Computed values

Within harmonic transition-state theory on r²SCAN+rVV10//rev-vdW-DF2, SiBr2I(a) → SiBrI(a) + Br(a) on the Si-terminated (10-12) face of NbSi2 (remark: the same calculation in rev-vdW-DF2 missed its lab check on barriers) is found to have a log10 of the forward rate constant in s⁻¹ at 200 °C of 9.7, a log10 of the forward rate constant in s⁻¹ at 300 °C of 10.2, a log10 of the forward rate constant in s⁻¹ at 400 °C of 10.6 and a log10 kb (s⁻¹ per site, unit coverages) at 300 °C of 5.6.

Within GGA-PBEsol, Dy-doped monoclinic HfO2 (P21/c) with Dy on 6.25% of cation sites and charge-compensating vacancies on 1.56% of O sites (zero stress, one Hf30Dy2O63 special quasirandom structure (SQS)) is found to have an average clamped static dielectric constant of 18.0, a lowest principal static dielectric constant at constant strain of 15.1, an intermediate principal component of the static permittivity tensor (clamped) of 18.5 and a highest principal static relative permittivity at constant strain of 20.3.

Within r²SCAN+rVV10, ZrO2:Sn (Pca2₁, Sn on 3.12% of cation sites) (stress-free, single Zr31SnO64 special quasirandom structure, collective polarization reversal through the nonpolar tetragonal intermediate) (remark: not checked against measurements) is found to have an energy barrier to polarisation reversal, ΔEb of 40.9 meV per formula unit, a ΔE(reversed − initial), same dopant site occupancy of 0.0 meV per formula unit and a half the switched polarization along c of 52.7 μC/cm².

Within r²SCAN, an interstitial F atom (F_i) in cubic W in Im-3m, cubic (at the global minimum of its migration energy profile) (remark: the same calculation in PBEsol missed its lab check) is found to have a lowest principal value of the force dipole tensor (positive when it dilates the crystal) of 21.6 eV, an intermediate principal elastic dipole component (sign convention: positive = expansive) of 21.6 eV and a maximum eigenvalue of the elastic dipole tensor Pij (positive = expansive) of 23.0 eV.

the gas-phase reaction CH3CH2I → C2H5 + I was studied in a collision-limit estimate on CCSD(T)//PBE0-D3(BJ) with Lindemann falloff (remark: not checked against measurements), where its log10(k_max / s⁻¹) at 300 °C in 100 Pa N2, with k_max an upper bound on the rate constant equals -5.8.

CHCCHCHCO adsorbed on the Mo(110) surface was studied in rev-vdW-DF2, where its shortest C–Mo bond length between adsorbate and surface equals 2.11 Å, its shortest O–Mo bond length between adsorbate and surface equals 2.11 Å, its longest C-H bond length in the adsorbate equals 1.10 Å, its maximum C-C bond length within the adsorbate equals 1.45 Å and its adsorbate C–O bond length equals 1.41 Å.

the gas-phase dissociation NiF(dmap)⁺ → NiF + dmap⁺ (rearranged) (dmap: 1-dimethylamino-2-propoxo) was studied in ωB97M-V//ωB97X-D3(BJ) (remark: not checked against measurements), where its E_diss at 0 K equals 0.85 eV.

An Y substitutional (Y_Si) in diamond cubic Si (charge 0, spin 1/2, about C1 symmetry, nucleus: Si with 4 Si at 2.35 to 2.36 Å, 5.33 Å from the atom with the most spin) was studied in HSE (remark: sensitive to the k-mesh; the isotropic part lacks core polarization), where its ²⁹Si Fermi contact term equals -28.2 MHz and its ²⁹Si anisotropic hyperfine parameter b (with A∥ = a + 2b) equals -3.53 MHz.